formula	symmetry	case	theory	remark	result
Pt	No. 225	ISF lying in the (111) plane, under 2% tensile biaxial strain in the plane	RPBE on r2SCAN geometries	not checked against measurements	planar fault energy 335 mJ/m²
an O vacancy with added 2 F near the interface of amorphous Al2O3 on amorphous InGaZnO4	-	0.4 Å into the amorphous Al2O3 from interface 2	HSE06	one site in one model; includes a wider rearrangement of the stack; an unsure charge correction; a lower structure may be missing; not checked against measurements	passivation reaction energy referenced to F2 molecules, with the Fermi level at mid-gap of amorphous InGaZnO4 (negative = exothermic) -5.05 eV; passivation energy, 2 HF in and H2 out, exothermic < 0, Fermi level at amorphous InGaZnO4 mid-gap 0.76 eV
wz-ZnO:Li,Sc with 4.17% Li and 4.17% Sc as percentages of all cation sites	-	stress-free, one quasi-random Zn44Li2Sc2O48 cell	HSE06	the same calculation in r2SCAN+rVV10 missed its lab check	εxx^∞ (x ⊥ c) 3.65; ε∞,∥ 3.71
AlN(10-10) with 1 ML NH2 atop surface Al and 1 ML H atop surface N (one per site)	-	band of the antisymmetric Al-N stretch of NH bonded to three Al (mixed with the skeletal bend at NH bonded to three Al; one mode per cell) at the reacting site after the step N-H* + HfCl4 → N-HfCl3* + HCl, 0.9 nm² cell	rev-vdW-DF2	not checked against measurements; the product may have lower forms; less sure, as it couples to atoms that were held	infrared intensity per cell for polarization perpendicular to the surface 0.3 km/mol